{"formula": "ordered Al0.25In0.5Ga0.25P0.25Sb0.75", "sg": "No. 6", "xc": "MACE-MPA-0 (machine-learned potential)", "longitudinal speed of sound in a polycrystal [km/s]": 3.876, "transverse speed of sound in a polycrystal [km/s]": 2.044, "elastic Debye temperature [K]": 217.4}
{"formula": "SrAg2GaSn", "sg": "Imm2", "xc": "DFT (PBEsol)", "longitudinal speed of sound in a polycrystal [km/s]": 3.608, "transverse speed of sound in a polycrystal [km/s]": 1.803, "elastic Debye temperature [K]": 212.6}
{"formula": "Sc4Cu3Ru", "sg": "No. 229", "xc": "DFT (PBEsol)", "longitudinal speed of sound in a polycrystal [km/s]": 5.406, "transverse speed of sound in a polycrystal [km/s]": 2.800, "elastic Debye temperature [K]": 367.6}
{"formula": "Ba2YAsO6", "sg": "No. 225", "xc": "PET-OMat-S (machine-learned potential)", "longitudinal speed of sound in a polycrystal [km/s]": 6.274, "transverse speed of sound in a polycrystal [km/s]": 3.635, "elastic Debye temperature [K]": 495.8}
{"formula": "Sr2ZnCdO2Te2", "sg": "Cm", "xc": "DFT (PBEsol)", "longitudinal speed of sound in a polycrystal [km/s]": 3.679, "transverse speed of sound in a polycrystal [km/s]": 1.923, "elastic Debye temperature [K]": 221.1}
{"formula": "Ca3SiO5 (tricalcium silicate)", "sg": "No. 215", "xc": "rigid-ion Morse (force field)", "longitudinal speed of sound in a polycrystal [km/s]": 6.979, "transverse speed of sound in a polycrystal [km/s]": 3.397, "elastic Debye temperature [K]": 471.9}
{"formula": "ScNi5", "sg": "No. 65", "xc": "DFT (PBEsol)", "longitudinal speed of sound in a polycrystal [km/s]": 5.949, "transverse speed of sound in a polycrystal [km/s]": 3.102, "elastic Debye temperature [K]": 456.7}
{"formula": "Ga4B2N4AsP", "sg": "No. 8", "xc": "PET-MAD-S 1.6+D3(BJ) (machine-learned potential)", "longitudinal speed of sound in a polycrystal [km/s]": 7.694, "transverse speed of sound in a polycrystal [km/s]": 4.508, "elastic Debye temperature [K]": 655.6}
{"formula": "ordered Al0.5In1.5SiS", "sg": "No. 5", "xc": "DFT (PBEsol)", "longitudinal speed of sound in a polycrystal [km/s]": 4.693, "transverse speed of sound in a polycrystal [km/s]": 2.458, "elastic Debye temperature [K]": 278.7}
{"formula": "ordered AlSb0.75As0.25", "sg": "No. 4", "xc": "PET-OMAD-S+D3(BJ) (machine-learned potential)", "longitudinal speed of sound in a polycrystal [km/s]": 4.408, "transverse speed of sound in a polycrystal [km/s]": 2.336, "elastic Debye temperature [K]": 269.6}
{"formula": "SrLaNi4", "sg": "No. 216", "xc": "PET-OMat-S (machine-learned potential)", "longitudinal speed of sound in a polycrystal [km/s]": 4.019, "transverse speed of sound in a polycrystal [km/s]": 1.897, "elastic Debye temperature [K]": 248.8}
{"formula": "ZrNiCuAl", "sg": "No. 216", "xc": "PET-OMAD-S (machine-learned potential)", "longitudinal speed of sound in a polycrystal [km/s]": 5.242, "transverse speed of sound in a polycrystal [km/s]": 2.382, "elastic Debye temperature [K]": 329.7}